Simulation summary

HSE06 predicts that 2 added H at a regular Si-Si bond near the Si₄O₅N₂/Si(001) interface (z = 0.1 Å into amorphous Si₄O₅N₂, with z = 0 at interface 2) (remark: one site in one model; the passivant doesn't stay bonded at the defect; the defect moves or rebonds away from this site; this method missed its lab check) has an isotropic Si-29 hyperfine coupling of the atom with the most spin (charge state +1) of -126.8 MHz.

PBEsol gives the band of the antisymmetric C-H stretch of CH3 bonded to C (mixed with the C-H stretch of CH2 bonded to C and N; 13 modes per cell) at the reacting site after the step O-H* + Hf(NEt2)4 → O-Hf(NEt2)3* + HNEt2 on alpha-cristobalite SiO₂ (101) surface carrying 4.9 × 10¹⁴ single silanols/cm² (in-plane cell area of 1.6 nm²) (remark: such values missed their lab check in r2SCAN+rVV10; the product may have lower forms) a harmonic wavenumber (intensity-weighted mean) of 3027 cm-1.

r²SCAN-D4/SMD//B3LYP-D4 gives aqueous Si-N bond scission in Si(NH₂)₃-N(SiH₃)₂ (a cluster representing silicon nitride) by H₃PO₄ in the presence of H₃O⁺ (extra explicit H2O: 3, etchant: 1 mol/L, preassociated, mechanism: associative) (remark: this method missed its lab check) a Gibbs energy of the fifth transition state relative to the separated reactants (3 H transfers, 25 °C) of -87.0 kJ/mol and a Gibbs energy of the sixth transition state relative to the separated reactants (Si-N breaks, 25 °C) of -88.7 kJ/mol.

LAK ΔSCF on r²SCAN geometries predicts that the O atom (of those within 4 Å) whose 1s level changes most at an O vacancy (charge +2) in amorphous oxide with a metal composition of In:Ga:Zn = 1:3:2 (remark: not checked against measurements; a learned potential made the glass; without the cell's charged background, about 0.2 eV higher per unit of positive charge; some sites include a lasting rearrangement of the glass) has a core-level O 1s binding-energy shift (relative to its element's mean in the defect-free film, mean over 33 sites) of 0.36 eV, a core-level O 1s binding-energy shift (relative to its element's mean in the defect-free film, lowest of 33 sites) of -0.68 eV, a core-level O 1s binding-energy shift (relative to its element's mean in the defect-free film, highest of 33 sites) of 0.97 eV and a core-level O 1s binding-energy shift (relative to its element's mean in the defect-free film, mean over the 5 sites where it's bonded to 1 In and 2 Ga) of 0.48 eV.

harmonic transition-state theory on r²SCAN+rVV10//rev-vdW-DF2 gives the reaction Zn(C2H5)2F* + RhF5* → Rh(C2H5)F5* + Zn(C2H5)F* on Rh(111) (remark: the same calculation in rev-vdW-DF2 missed its lab check on barriers; the energy of spin polarization is rev-vdW-DF2's; only an estimate, as no saddle converged; the slab's lower magnetic state isn't used; a reactant or product has no intact minimum; further bonds break past the saddle) a log10 of the backward rate constant in s⁻¹ (300 °C, per site at unit coverages) of 10.5.

HSE06 ΔSCF on r²SCAN geometries predicts that the metal atom (of those within 4 Å) whose 1s level changes most at interstitial H (charge +1) in In₂O₃ in the amorphous phase (remark: not checked against measurements; a learned potential made the glass; some sites aren't minima in HSE06; some sites include a lasting rearrangement of the glass) has a scatter (1σ) of the core-level In 3d binding-energy shift (over 29 sites where that is In) of 0.25 eV.

r2SCAN gives a Ga atom (bonded to 4 O; 3.00 Å from the defect) at an O vacancy holding two H (charge 0; as two H on metals; the missing O was bonded to 2 Ga and 1 Zn; nearest metals Ga at 1.7 Å, Zn at 1.8 Å, Ga at 2.1 Å, Ga at 3.0 Å and Ga at 3.3 Å) in a-Ga-Zn-O (cation ratio Ga:Zn = 2:1) (remark: not checked against measurements; a learned potential made the glass; with the core hole its sign may differ) an initial-state Ga 1s binding-energy shift (relative to its element's mean in the defect-free film) of -0.36 eV and an initial-state Ga 1s binding-energy shift (relative to the same atom without the defect) of -0.07 eV.

r²SCAN on HSE06 geometries gives a Si–Ti defect pair (SiHf–TiHf) in monoclinic hafnium oxide in P2₁/c, No. 14 (charge -1, spin 1/2, about C1 symmetry, nucleus: O with 1 Ti at 2.07 Å and 3 Hf at 2.17 to 2.26 Å, 2.07 Å from the atom with the most spin) a net spin on the atom (in its Voronoi cell) of 0.007 electrons.

r²SCAN with HSE06 band edges predicts that Bi-site Si (SiBi) in Aurivillius-phase strontium bismuth tantalate in Cmc2₁, No. 36 (remark: this method missed its lab check) has a highest stable charge of 1 e and a lowest stable charge of 0.00 e.

PBEsol predicts that a (111)-stacked superlattice of MgO and CaO, both in the sodium chloride structure (stress-free R-3m phase, 2/2 cation-plane repeat, referred to the pseudocubic cell with a ≤ b ≤ c) (remark: the same calculation in r2SCAN+rVV10 missed its lab check) has a soft-mode frequency along a of 289 cm-1, a soft-mode frequency along b of 289 cm-1, a soft-mode frequency along c of 289 cm-1, a soft-mode share of the ionic permittivity along a of 0.28, a soft-mode share of the ionic permittivity along b of 0.28 and a soft-mode share of the ionic permittivity along c of 0.28.

PBEsol gives scandium and molybdenum co-doped tetragonal-phase ZrO₂ (P42/nmc), at 6.25% and 3.12% of cation sites, respectively (stress-free, Zr₂₉Sc₂MoO₆₄ SQS supercell, one configuration) (remark: the same calculation in r2SCAN+rVV10 missed its lab check) an energy relative to the polar Pca21 phase of 15.8 meV per formula unit.

DD-PBE0 on HSE06 geometries predicts that Ga-site Ta (TaGa) in hexagonal gallium nitride (charge +1, spin 1/2, about Cs symmetry, nucleus: Ga with 4 N at 1.93 to 1.97 Å, 3.28 Å from the atom with the most spin, mean of 2 alike) has a quadrupole coupling eQVzz/h of ⁶⁹Ga of 12.5 MHz and a net spin on the atom (in its Voronoi cell) of 0.008 electrons.

B3LYP-D4/C-PCM with 12 explicit outer waters predicts that the neutral complex [ReO₃(C₆H₅O₂)(H₂O)] in water (octahedral, singlet, ligand bound by 1 phenolic O and 1 phenolic OH, protonated at coordinated phenolic O; ligand, in any protonation state: catecholate) (remark: a species often fell apart among outer waters) has a mean bond length from Re to the ligand's phenolic O of 1.994 Å, a mean bond length from Re to the ligand's phenolic OH of 2.247 Å, a mean bond length from Re to oxo of 1.727 Å, a mean bond length from Re to water of 2.251 Å, a number of hydrogen bonds donated to the outer waters of 3 and a number of hydrogen bonds accepted from the outer waters of 2.

transition-state theory with Eckart tunneling on PBE0-D3(BJ)//ωB97X-D3(BJ) gives the gas-phase oxidative addition Mo(EtCp)2 + CH3OH → MoH(CH3O)(EtCp)2 (remark: the same calculation in ωB97M-V missed its lab check on rates; needs a change of spin, so may be far slower; another path, which needs no crossing of spins, may set the rate; may be far slower at low pressure) a log10 of the rate constant in cm³ molecule⁻¹ s⁻¹ (100 °C, singlet path, high-pressure limit) of -22.7, a log10 of the rate constant in cm³ molecule⁻¹ s⁻¹ (200 °C, singlet path, high-pressure limit) of -21.4, a log10 of the rate constant in cm³ molecule⁻¹ s⁻¹ (300 °C, singlet path, high-pressure limit) of -20.4 and a log10 of the rate constant in cm³ molecule⁻¹ s⁻¹ (400 °C, singlet path, high-pressure limit) of -19.7.

B3LYP-D4/C-PCM predicts that the aqueous cleavage of the Si-O bond of Si(OH)3-OB(OH)2 (a cluster model of borosilicate glass) by HO2⁻ (keeping its O-O bond) (explicit solvation by 3 further H2O, 1 mol dm⁻³ etchant, by an associative mechanism) (remark: this method missed its lab check) has a Gibbs energy rise at 25 °C (between the two points that set ωB97M-V's barrier) of 66.6 kJ/mol.

DD-r²SCAN gives an Y–Y defect pair (YHf–YHf) in zircon-type hafnium silicate (lowest-energy structure taken separately for each charge) (remark: the pair may not be bound; not checked against measurements) a lowest principal value of the elastic dipole (positive if it expands the crystal) (charge -2, Fermi level at the valence band top) of 27.8 eV, a middle principal value of the elastic dipole (positive if it expands the crystal) (charge -2, Fermi level at the valence band top) of 28.3 eV and a highest principal value of the elastic dipole (positive if it expands the crystal) (charge -2, Fermi level at the valence band top) of 30.8 eV.

r2SCAN gives a Ga atom (bonded to 4 O at 1.80 to 1.93 Å) in amorphous In-Ga-Zn oxide (In:Ga:Zn = 2:3:1) (defect-free, quenched sample 6) (remark: such values missed their lab check; a learned potential made the glass) a quadrupole coupling C_Q of ⁷¹Ga of 29.0 MHz and a field-gradient asymmetry η of 0.48.

HISS gives an O vacancy near the interface of orthorhombic HfO₂(100) on amorphous Al₂O₃ (z = 1.0 Å into a-Al₂O₃ (z = 0 at interface 2), bonding neighbors: 2 Al, 1 Hf) (remark: one site in one model; shallow levels aren't counted; a lower structure may be missing) a stable charge with the Fermi level at the VBM of orthorhombic HfO2 of 2 e and a stable charge with the Fermi level at the CBM of orthorhombic HfO2 of 0.00 e.

HSE06-D3(BJ)//r²SCAN+rVV10 gives the etch step CHF3(g) → CHF2 (on 1 As) + F (on 1 In) (CHF3 breaking its C-F bond) on bare InAs(110) slab (simulation cell of 1.57 nm²) (remark: its k-points omit Γ, so the gap may be too wide) a calculated gap of the thin slab with its surface states (before the step) of 1.99 eV, a highest occupied level of the slab (before the step, relative to vacuum) of -5.54 eV, a lowest unoccupied level of the slab (before the step, relative to vacuum) of -3.55 eV, a calculated gap of the thin slab with its surface states (at the transition state) of 2.00 eV and a calculated gap of the thin slab with its surface states (with the products adsorbed) of 2.01 eV.

r2SCAN predicts that KTaO₃ (potassium tantalate) in Pm-3m, No. 221 (cubic perovskite, uniaxial tensile stress along [100], all other stress components zero) (remark: past the first instability in r2SCAN) has a transverse strain (perpendicular to the load and to [010], at 1% tensile strain) of -0.1 %, a transverse strain (perpendicular to the load and to [010], at 2.5% tensile strain) of -0.4 %, a transverse strain (perpendicular to the load and to [010], at 5% tensile strain) of -0.7 %, a transverse strain (perpendicular to the load and to [010], at 7.5% tensile strain) of -1.0 %, a transverse strain (perpendicular to the load and to [010], at 10% tensile strain) of -1.3 % and a transverse strain (perpendicular to the load and to [010], at 12.5% tensile strain) of -1.5 %.

optB88-vdW//rev-vdW-DF2 predicts that CH₃NH₂ adspecies on the Al termination of Ni₂Al₃(10-11) (remark: the same calculation in rev-vdW-DF2 missed its lab check) has an adsorption energy (negative if bound) of -1.32 eV and a formation energy (against CH4(g), NH3(g) and H2(g)) of -0.29 eV.

HSE06 gives an As vacancy near the interface of HfO2 on GaAs(110) (7.1 Å into the GaAs from interface 1, the upper (110) face of GaAs against HfO2, at a site bonded to 4 Ga, Fermi level at the VBM of GaAs, against grey As) (remark: one site in one model; not checked against measurements) a formation energy (charge +3) of 3.16 eV, a formation energy (charge +2) of 3.24 eV, a formation energy (charge +1) of 2.91 eV, a formation energy (charge 0) of 3.66 eV and a formation energy (charge -1) of 4.19 eV.

HSE06 ΔSCF on r²SCAN geometries predicts that an O atom (of a hydroxyl; neighbours In at 2.03 Å (which has 4 O), In at 2.17 Å (6 O); H at 0.969 Å; 0.97 Å from the defect) at interstitial H (charge +1; as a hydroxyl; nearest metals In at 2.4 Å, In at 2.4 Å, In at 3.0 Å, Ga at 3.1 Å and Ga at 3.1 Å) in amorphous In-Ga oxide (In:Ga = 2:1) (remark: a learned potential made the glass; without the cell's charged background, about 0.2 eV higher per unit of positive charge) has a core-level O 1s binding-energy shift (relative to its element's mean in the defect-free film) of 1.16 eV.

r²SCAN molecular dynamics gives the selenium recoil atom in WSe₂ (tungsten diselenide) (2H, bonded to 3 W, 150-atom periodic cell, 0 K, lattice optimised with r2SCAN+rVV10, four-index PKA direction [-1 0.04 0.96 0.42], 4° from the closest bond, path 0.2 Å from the W atom lying 2.5 Å ahead, E_R = 35.7 eV (single run)) a kinetic energy of the struck atom (at 60.85 fs) of 6.54 eV, a kinetic energy of the struck atom (at 94.2 fs) of 2.72 eV, a kinetic energy of the struck atom (at 138.57 fs) of 0.35 eV, a kinetic energy of the struck atom (at 208.58 fs) of 1.20 eV, a kinetic energy of the struck atom (at 309.62 fs) of 0.90 eV and a kinetic energy of the struck atom (at 465.83 fs) of 1.06 eV.